Calculated properties

(101̄1)-oriented trigonal CaGe₂ surface in P3̄m1 | DFT-r2SCAN | surface energy 0.8 J/m2
cubic PbPdTi in F4̄3m, temperature: 600, bands: hse06, carriers: electrons, doping: 19 | r2SCAN's bands fitted to HSE06's (with spin-orbit coupling) | band gap of the bands used, in HSE06 with spin-orbit coupling 0.57 eV
Ni4B9N9Br8 in P3m1 | DFT-HSE06 | computed least direct gap 2.98 eV
(100)-oriented tetragonal AgBaLiSiTe₄ surface in I4̄ | DFT-r2SCAN | surface energy 0.3 J/m2
(101̄1)-oriented hexagonal SnIrHf surface in P6̄2c | DFT-r2SCAN | surface energy 1.6 J/m2
tetragonal In₃SbSe₂ in I4/mmm | the bands' velocities (r2SCAN, with PBEsol's spin-orbit correction) | plasma energy in r2SCAN, with any correction for spin-orbit coupling 5.33 eV
triclinic HoNaF₄ in P1̄ | r2SCAN0 (remark: 4f levels left out) | computed least direct gap 10.49 eV
W4Re3Ru in Im-3m | DFT-HSE06 | energy of formation 0.1 eV/atom